1. α-cristobalite SiO2(101) slab bearing 4.9 single silanols (≡Si-OH) per square nanometer of surface, band of the antisymmetric C-H stretch of CH3 bonded to N (the lower in wavenumber of 2 such; 5 modes per cell) at the reacting site after the step O-H* + HfCp(NMe2)3 → O-Hf(C5H5)(NMe2)2* + HNMe2, A_cell = 1.6 nm²: DFT-PBEsol (remark: such values missed their lab check in r2SCAN+rVV10; the product may have lower forms) intensity-weighted centroid of the harmonic frequencies 2942 cm⁻¹
2. (2×1)-reconstructed Si(100) surface with each dimer capped by one NH2 and one H and all NH2 on the same side of the row, band of the Hf-N stretch of NH bonded to Hf and Si (mixed with the skeletal bend at Si bonded to N and three Si; one mode per cell) at the reacting site after the step N-H* + HfCl4 → N-HfCl3* + HCl, A_cell = 1.2 nm²: rev-vdW-DF2 (remark: the product may have lower forms) vibrational frequency in the harmonic approximation 576 cm⁻¹